Computed values

a-Si3N4 with an areal density of 4.3 per nm² for NH2 and 4.3 per nm² for NH, reaction N-H* + Ru(EtCp)2 → N-Ru(EtCp)* + EtCpH (Ru(EtCp)2 = bis(ethylcyclopentadienyl)ruthenium), 1.16 nm² periodic slab model; r²SCAN+rVV10 (remark: this method missed its lab check on barriers; a higher saddle may lie on the way; a lower path may exist; its edge-sharing tetrahedra may be unusually reactive; one patch of a glass that a learned potential made; the slab has a lower form); apparent activation energy relative to the separated reactants 1.61 eV
adsorbed WHF5 on W(110); RPBE//rev-vdW-DF2 (remark: the same calculation in rev-vdW-DF2 missed its lab check; some starts fell apart, so it may be short-lived); ΔEf (vs. W(s), HF(g), H2(g)) -2.66 eV
amorphous In-Ga-Zn-O (In:Ga:Zn = 5:1:3), In atom (bonded to 4 O and 1 H; to 5 O without the defect; 1.96 Å from the defect) at an O vacancy holding one H (charge +1; as H on metal; the missing O was bonded to 3 In and 1 Zn; nearest metals In at 2.0 Å, In at 2.2 Å, Zn at 2.2 Å, In at 2.7 Å and In at 3.5 Å); LAK on r²SCAN geometries (remark: such values missed their lab check, which had only other elements; a learned potential made the glass; the sign means little, as η is near 1); indium-115 quadrupolar coupling C_Q -197 MHz
TiN(001)/a-HfO2/TiN(001) (+5.2 O/nm²), O atom (bonded to 3 Hf at 2.08 to 2.21 Å; 2.0 Å from the defect's centre; 5.0 Å into the amorphous HfO2 from the electrode's outer plane) at an O vacancy (4.2 Å into the amorphous HfO2 from the electrode's outer plane) in a stack; PBEsol ΔSCF on r²SCAN geometries (remark: atoms' shifts narrowly missed their lab check; one small model of the interface; the stack has a lower, rebuilt form; includes a wider rearrangement of the stack; the oxide's binding energies are probably too high); O 1s BE (vs. EF, calibrated to one measured line) 530.26 eV
SiO2/Si(001) stack, mean line of the regular Si atoms inside the Si in a stack; PBEsol on HSE06 geometries (remark: one small model of the interface; the frozen core made Si's shifts 12% too large in test molecules); site-to-site standard deviation of the initial-state Si 2p binding energy shift 0.07 eV
a-Al2O3 slab with 7.2 surface OH per nm², reaction O-[C4H12NSi]* + MoOF4 → O-MoOF3* + [C4H12NSi]F at a full inhibitor layer of bis(dimethylamino)dimethylsilane (bound by SiMe2(NMe2)2 + H* → SiC4H12N* + C2H7N; 1.8 per nm²), 1.11 nm² periodic slab model; r²SCAN+rVV10 (remark: not checked against measurements; from a constrained structure, not a true saddle; one patch of a glass that a learned potential made; other bonds change too; the slab has a lower form); apparent activation energy relative to the separated reactants 0.28 eV; surface reaction barrier starting from the adsorbed state 1.72 eV
single zirconium solute atom on a substitutional site 2.1 Å below the (0001) surface of ruthenium; RPBE on rescaled rev-vdW-DF2 geometries (remark: the same calculation in rev-vdW-DF2 missed its lab check on pure metals); Zr-for-Ru substitution energy vs. solid zirconium and ruthenium -0.68 eV; solute segregation energy (zero at the corresponding site 4.2 Å deep, negative where this site is more stable) -0.45 eV
isolated Cr atom on a suspended pristine 1T-PtSe2 monolayer; r²SCAN+rVV10 (remark: this method missed its lab check; may not be converged); saddle-point energy for passing through, measured from the free-atom limit -1.03 eV; relative energy of the pass-through transition state (zero: Cr atom in its bulk) 2.72 eV
AlH3/CoAl(110) with mixed Al/Co termination; optB88-vdW//rev-vdW-DF2 (remark: the same calculation in rev-vdW-DF2 missed its lab check); adsorption energy ΔE_ads (exothermic negative) -3.43 eV; ΔE_form with Al(s) and H2(g) as reference states -2.22 eV
CsCl-type RuAl(110) / O (3.2 atoms/nm²) / CsCl-type RuAl(110) stack, layers listed bottom to top, close-packed directions aligned; DFT (r2SCAN) (remark: this method missed its lab check; an idealized interface; it has moments that may be an artifact); work of separation W_sep at the weakest plane 3.74 J/m²
hexagonal boron nitride, Na_B, chemical potentials referenced to the elemental phases; hybrid DFT (HSE06) (remark: not checked against measurements); E_form (EF at midgap) 8.23 eV; most stable charge state with the Fermi level at midgap -1 e; formation energy at the VBM for charge state +1 7.90 eV; formation energy at the VBM for charge state 0 8.33 eV; formation energy at the VBM for charge state -1 10.99 eV; formation energy at the VBM for charge state -2 14.42 eV
zinc-blende CdS (F-43m), interstitial Cu; r²SCAN with HSE06 band edges + a hydrogenic model with r²SCAN's band mass (remark: a lower state may be missing; less sure for a partly filled d or f shell); (+1/0) donor level above the valence band 2.08 eV; (+1/0) donor level below the conduction band 0.03 eV
Ga2O3 with an amorphous structure, Ga atom (neighbours O at 1.81, 1.84, 1.85 and 1.91 Å; nearest metal Ga at 3.12 Å; 2.4 Å from the defect) at interstitial H (charge +1; as a hydroxyl; nearest metals Ga at 2.3 Å, Ga at 2.4 Å, Ga at 2.4 Å, Ga at 2.8 Å and Ga at 3.0 Å); LAK on r²SCAN geometries (remark: such values missed their lab check; a learned potential made the glass); ⁷¹Ga quadrupole coupling C_Q (eQV_zz/h) 15.3 MHz; quadrupolar asymmetry parameter ηQ 0.67
wurtzite gallium mononitride, diffusion of the Y_Ga-V_Ga complex, path: the lowest for long-range travel within one plane, charge -3; DFT-PBEsol (remark: a rival form or path lies close; not checked against measurements); volume of migration, defined as +∂Em/∂p 3.9 Å^3; strain derivative of the migration barrier for biaxial strain in the (001) plane (tensile positive) -135 meV/%; minimum strain derivative of the migration barrier over orientations, uniaxial stress along [100] (tensile strain positive) -52 meV/%; (∂Em/∂ε)_max over orientations, uniaxial stress along [100], tension positive -33 meV/%
the gas-phase reaction WF5(OH) → WF5 + OH; a collision-limit estimate on r²SCAN-D4//PBE0-D3(BJ) (remark: not checked against measurements); upper limit of log10 k∞ (k∞ in s⁻¹) at 200 °C -28.5; upper limit of log10 k∞ (k∞ in s⁻¹) at 300 °C -20.4; upper limit of log10 k∞ (k∞ in s⁻¹) at 400 °C -14.7
Zn and Nb co-doped wurtzite GaN (4.17% and 2.08% of cation sites, respectively), fully relaxed, single Ga45Zn2NbN48 SQS, single domain; hybrid DFT (HSE06) (remark: the same calculation in r2SCAN+rVV10 missed its lab check); d33 2.8 pm/V; d31 -1.4 pm/V; d15 -2.9 pm/V; effective d33,f of a film clamped by its substrate, along c 2.08 pm/V
W(CO) + NH3 dissociation channel of the isolated W(CO)(NH3) molecule; r²SCAN-D4//ωB97X-D3(BJ) (remark: not checked against measurements; a ground state's spin is unsure); bond dissociation energy (BDE) at 0 K 1.06 eV
InGaZnO4 (R3m) doped with hafnium to 4.9×10²⁰ atoms/cm³ (4% of the gallium sites), crystalline, separate Ga and Zn layers, periodic dopants (q = 0), undoped r2SCAN cell, w/o SOC; DFT (r2SCAN) (remark: the same calculation in HSE06 missed its lab check); EF − E_VBM 2.551 eV; doping-induced increase in optical bandgap 0.809 eV; electron conductivity effective mass 0.359 m_e; plasma energy Ep without background dielectric screening 1.37 eV
the aqueous cleavage of the Si-O bond of Si(OSiH3)2F-OSiH3 (a cluster model of SiO2) by water (helped by NH4⁺), 3 further explicit waters, etchant at 1 mol/L, associative path; B3LYP-D4/C-PCM (remark: this method missed its lab check); Gibbs free energy increase at 25 °C between the two points that define the ωB97M-V barrier 71.6 kJ mol⁻¹
InGaZnO4 with an amorphous structure, O atom (bonded to 1 Ga and 2 Zn; 3.92 Å from the defect) at an O vacancy holding one H (charge -1; as H on metal; the missing O was bonded to 2 In and 1 Zn; nearest metals In at 1.9 Å, Zn at 2.2 Å, In at 2.2 Å, Ga at 3.3 Å and Ga at 3.6 Å); DFT (r2SCAN) (remark: not checked against measurements; a learned potential made the glass; it may ionize in a larger cell; metals trap two of the electrons, and in HSE06 such forms are almost never as stable as charge +1; includes a lasting rearrangement of the glass; without the cell's charged background, about 0.2 eV higher per unit of positive charge; with the core hole its sign may differ); ΔEB(O 1s, initial state) with respect to the pristine-film O average -0.15 eV; defect-induced initial-state shift in the O 1s binding energy of the same atom -0.38 eV
3-layer InSe with AbbA BccB CaaC stacking, site order bottom to top, uppercase = anion, symmetric double-gate doping, Tel = 300 K, fixed ions; rev-vdW-DF2 (remark: not checked against measurements); fraction of free carriers localised on layer 1 from the bottom at a hole concentration of 3×10¹³ cm⁻² 0.29; fraction of free carriers localised on layer 2 from the bottom at a hole concentration of 3×10¹³ cm⁻² 0.43; fraction of free carriers localised on layer 3 from the bottom at a hole concentration of 3×10¹³ cm⁻² 0.29; fraction of free carriers localised on layer 1 from the bottom at a hole concentration of 1×10¹³ cm⁻² 0.27; fraction of free carriers localised on layer 2 from the bottom at a hole concentration of 1×10¹³ cm⁻² 0.46; fraction of free carriers localised on layer 3 from the bottom at a hole concentration of 1×10¹³ cm⁻² 0.27
a shorted capacitor of polar (Pca21) HfO2 (111) between Ru(0001) electrodes, 6 cation planes thick, hcp Ru strained to fit the film, abrupt single-domain model, polarization counted from cubic fluorite; r²SCAN+rVV10 (remark: the same calculation in HSE06 missed its lab check); conduction-band offset from the electrode Fermi level (P away from the interface) 2.12 eV; electron barrier height for polarization directed toward the interface 2.32 eV; hole barrier height for polarization directed away from the interface 2.83 eV; hole barrier Φh at the interface with positive bound polarization charge 2.62 eV
wz-AlN with a cation-site In concentration of 33.3%, biaxially strained (-3%) (0001) film, single Al32In16N48 SQS, coherent polarization reversal through the layered hexagonal phase; r²SCAN+rVV10; cell volume per cation at the saddle point 24.53 Å^3; c/a ratio at the transition state 1.822; calculated band gap (at the transition state) 1.61 eV
regular network Hf-O bond near the interface of a-InGa3Zn2O8 with an a-HfO2 overlayer, 1.6 Å into the amorphous HfO2 from interface 2, total charge 0, reaction: Hf-O + HF → Hf-F + H-O; hybrid DFT (HSE06) (remark: one path at one site in one model; the start was held apart, and is no minimum; a doubtful saddle; no saddle lies above both ends; more than one step, with one saddle converged; not checked against measurements); forward barrier height 0.00 eV
gas-phase reaction MoH2Cp2 + SiF(OSiH3)3 → MoHCp2F + SiH(OSiH3)3, second reactant: a molecular model of a fluoride; surface modeled: silica; ωB97M-V//ωB97X-D3(BJ); κ_Eckart (highest TS, 100 °C) 1; κ_Eckart (highest TS, 200 °C) 1; κ_Eckart (highest TS, 300 °C) 1; κ_Eckart (highest TS, 400 °C) 1
aqueous cleavage of the Si-O bond of Si(OH)2F-OSiH3 (a cluster model of SiO2) by water (helped by NH4⁺), extra explicit waters: 3, etchant: 1 M, mechanism: associative; LC-ωPBE-D3(BJ)/SMD//B3LYP-D4 (remark: this method missed its lab check; the change with temperature is unreliable); log10 of the per-bond transition state theory rate in s⁻¹ at 80 °C in 1 M etchant 2.3
reaction AlH(Me-amd)* → Al(Me-amd)* + H* on Co(0001), Me-amd: N,N'-dimethylacetamidinate; rev-vdW-DF2 (remark: this method missed its lab check); Ea from the adsorbed reactant 0.75 eV
reaction Ni(acac)2* → Ni(CH3C(O)CHC(CH2)O)(acac)* + H* on Si-terminated NiSi2(111), acac: acetylacetonate; rev-vdW-DF2 (remark: a lower path, on which other bonds change too, may exist; the barrier may be too low, as DFT didn't follow the whole path); stretched C-H bond length in the TS geometry (bond breaking) 1.74 Å; transition-state imaginary-mode wavenumber with immobile slab atoms, sign dropped 499 cm-1; total net Bader charge of the adsorbed species in the TS geometry -2.34 e; zero-point energy contribution to the forward activation barrier -0.16 eV
wurtzite GaN(0001) capacitor with Hf(0001) electrodes under short-circuit boundary conditions, 8 cation planes thick, hcp Hf strained to fit the film, single domain; r²SCAN+rVV10 (remark: not checked against measurements; an interface reacted); mid-film out-of-plane polarization as a fraction of the bulk value 102 %
amorphous In-Ga-Zn oxide (In:Ga:Zn = 3:2:1), In atom (bonded to 6 O; to 5 O without the defect; 2.45 Å from the defect) at interstitial H (charge +1; as a hydroxyl; nearest metals In at 2.4 Å, In at 2.6 Å, Ga at 2.6 Å, Ga at 2.6 Å and Zn at 2.7 Å); DFT (r2SCAN) (remark: not checked against measurements; a learned potential made the glass; without the cell's charged background, about 0.2 eV higher per unit of positive charge; with the core hole its sign may differ); ΔEB(In 1s, initial state) with respect to the pristine-film In average -0.02 eV; defect-induced initial-state shift in the In 1s binding energy of the same atom 0.01 eV
tungsten silicide (WSi2) (I4/mmm), Ag diffusion by exchange with a vacancy, occupying the Si lattice site, associated with a missing Si atom; PBEsol on r²SCAN geometries (remark: the same calculation in r2SCAN missed its lab check; may not be converged with the cell's size); diffusion activation energy at constant vacancy concentration 0.89 eV
diamond cubic elemental silicon, H_i–V_Si pair, M_tot = 0 μ_B at q = +1, M_tot = 1 μ_B at q = 0; DFT (r2SCAN); mass-weighted atomic displacement between the relaxed +1 and 0 charge states 3.41 amu^½ Å; ΔR_max between charge states +1 and 0 0.32 Å